| crystal | symmetry | system | method | remark | result |
|---|---|---|---|---|---|
| orthorhombic TiSi | Pnma | Rh impurity, rich limits set by the pure elements or spontaneous vacancies, ignoring other compounds | RPBE on r2SCAN geometries | the same calculation in r2SCAN missed its lab check | equilibrium activation energy Q for diffusion via Ti vacancies in the Ti-rich limit, measured from its lowest-energy site 7.59 eV; activation energy for Ti-vacancy-mediated diffusion at equilibrium under Si-rich conditions, referenced to the most stable site 4.24 eV |
| hexagonal Ti<sub>5</sub>Si<sub>3</sub> | P6<sub>3</sub>/mcm | Bi impurity, rich limits set by the pure elements or spontaneous vacancies, ignoring other compounds | PBEsol on r2SCAN geometries | the same calculation in r2SCAN missed its lab check | equilibrium activation energy Q for diffusion via Ti vacancies in the Ti-rich limit, measured from its lowest-energy site 8.30 eV; activation energy for Ti-vacancy-mediated diffusion at equilibrium under Si-rich conditions, referenced to the most stable site 3.73 eV |
| tetragonal Ti<sub>2</sub>N | P4<sub>2</sub>/mnm | Y impurity, rich limits set by the pure elements or spontaneous vacancies, ignoring other compounds | RPBE on r2SCAN geometries | the same calculation in r2SCAN missed its lab check | equilibrium activation energy Q for diffusion via Ti vacancies in the Ti-rich limit, measured from its lowest-energy site 5.42 eV; activation energy for Ti-vacancy-mediated diffusion at equilibrium under N-rich conditions, referenced to the most stable site 3.65 eV |
| cubic RuTi | Pm-3m | Sb impurity, rich limits set by the pure elements or spontaneous vacancies, ignoring other compounds | PBEsol on r2SCAN geometries | the same calculation in r2SCAN missed its lab check | activation energy for Ti-vacancy-mediated diffusion at equilibrium under Ru-rich conditions, referenced to the most stable site 4.67 eV; equilibrium activation energy Q for diffusion via Ti vacancies in the Ti-rich limit, measured from its lowest-energy site 6.72 eV |